FeNi3B2 [Fmm2] by r²SCAN+rVV10 -> computed band gap 0.00 eV
Co3 Fe1 Ga2 [P4/mmm, No. 123], (1 1 0) slab, slab thickness = 4.0 Å by HSE12s (remark: doubtful: the cells may be in different spin or electronic states, so their differences needn't come from the stated change) -> net magnetization 1.52 Bohr magnetons per atom
Ca3 Si4 Zn2 [C2/m, No. 12] by MACE-MPA-0 (machine-learned potential) -> volume per atom 21.0 Å^3/atom
CsVSSe2 [P-1], (010) surface, 19.7 Å film by DFT-r2SCAN -> electron affinity (EA) 2.91 eV
Ge2 La1 Mg1 Pd2 [P-3m1, No. 164] by r²SCAN+SOC -> E_f -0.82 eV/atom
Ga3 Ru1 Y1 [Pm-3m, No. 221], point defect Ge_Ga (14-fold site), substitution level 1/18 by DFT-r2SCAN -> substitutional energy -0.29 eV
wolframite-type MgWO4, point defect Ir_W, substitution level 1/8 by r²SCAN+D3(BJ)-ATM (remark: doubtful: it includes the strain energy of another functional's geometry) -> substitutional energy 7.41 eV
cubic double perovskite Sr2AlTaO6, point defect In_Sr, 12.5% In doping by AM05 -> cell spin magnetic moment 0.994 Bohr magnetons, maximum site-projected spin moment 0.453 Bohr magnetons
rock-salt GaN [Fm-3m, No. 225] by DFT (LDA) -> computed widest gap in the density of states around EF 0.409 eV, computed HOMO-LUMO gap 0.409 eV; vs experiment: GaN (wurtzite, P63mc): band gap 3.42 eV (300 K)
Cl6 Cu2 Sn1 [R-3, No. 148] by PET-OMat-S+D3(BJ) (machine-learned potential) -> elastic stiffness constant C44 8.46 GPa, Voigt-Reuss-Hill Poisson ratio ν_VRH 0.248
La2C2N4ClF [Pm] by DFT-r2SCAN -> avg. distance from F to its 14 NNs 3.157 Å, avg. distance from Cl to its 14 NNs 3.128 Å
Nb5 Ni1, (010)-cut slab, thickness ≈ 13 Å, indexed as {110} in the underlying cubic cell, Ta substituted for the outermost Nb by DFT-HSE06 -> electron work function 4.66 eV